compound; space group; case; lab value; functional; remark; calculated band gap [eV]
CaInAlSe4; I-4; -; -; r2SCAN meta-GGA; -; 2.88
PbZrO3; R-3c; at the lattice parameters of BaZrO3; -; HSE06 hybrid DFT; doubtful: two programs disagree under PBEsol; 3.78
AgGa2Ge5; Fmmm; -; -; DFT (PBEsol); -; 0.00
HfO2; C2/m; -; HfO2 (phase not stated): band gap 5.8 eV; DFT (PBEsol); -; 4.47
SnSe2; I-42d; at the lattice parameters of GeSe2; unstrained SnSe2 (phase not stated): band gap 1.0 eV (indirect, bulk); DD-r2SCANH; -; 2.31
GaAl2N2P; Cm; -; -; r2SCAN meta-GGA; -; 0.00
Cd2Mg2S3Se; Amm2; -; -; HSE06 hybrid DFT; -; 2.67
Mg4SSe3; Cm; -; -; HSE06 hybrid DFT; -; 3.74
half-Heusler TiCoSb; -; +2.4% (001) biaxial strain; -; GW (G0W0@PBE); -; 1.33
RbMgAsBr5Cl; P1; -; -; HSE06 hybrid DFT; -; 3.98
KAg2AsCl6; R-3; -; -; r2SCAN0; -; 5.21
InGaAlAs3; C2221; -; -; HSE06 hybrid DFT; -; 1.42
Ti2Ag; I4/mmm; -1.5% strain along [001], no Poisson relaxation; -; HSE06 hybrid DFT; -; 0.00
MgSc2GeN4; I-42m; -; -; TASK; -; 4.07
NbP2; C2/m; +0.5% biaxial strain in the (001) plane; -; AM05; -; 0.00
K2BiRuO6; Fm-3m; -; -; TM; -; 0.00
CuC2N3; Cmcm; +1% (001) biaxial strain; -; B3LYP; -; 4.26
InSc2AlSb4; R3m; -; -; AM05; -; 0.60
Sr3SSe2; P-3m1; -; -; HSE06 hybrid DFT; -; 3.14
HfNbN2; P-3m1; -; -; HISS; -; 0.00
Be2Si2BiSb3; C2; -; -; HSE06 hybrid DFT; -; 0.86
Mg4YSc3Ir2; Amm2; (010) plane strained biaxially by -2.25%, remaining dimensions unchanged; -; MS-B86bl; -; 0.00
Sr5MgSe4S2; C2/m; -; -; HISS; -; 3.67
Zr6C2B; P-31m; at the lattice parameters of Zr6C2N; -; HSE06 hybrid DFT; -; 0.00
Na2Cu2TiTe4; C2/m; -; -; HSE06 hybrid DFT; -; 0.00
TiSiC2; P-4m2; at 10 GPa; -; PBEsol+DMFT; -; 0.53
In3Ga5P2As6; R3m; at 2 GPa; -; HSE06 hybrid DFT; -; 0.81
CaBeF4; I4_1/a; [110], [001] shear strain component = +5.4%; -; DFT-LDA; -; 7.77
HfCu; Cmme; -; -; DFT-LDA; -; 0.00
LuWO4; P2/c; +2.4% (010) biaxial strain; -; HSE06 hybrid DFT; -; 0.00
Al3As3Si3Se2S; P31m; -; -; HSE06+D3; -; 1.77
Ba2AlTaO6; Fm-3m; +1% uniaxial strain parallel to [001]; -; WC; -; 3.54